{"compound": "tetragonal AgCu₅", "space_group": "P4/mmm", "method": "BEEF-vdW", "remark": "without LO-TO splitting", "ω_max(Γ) [cm^-1]": 220}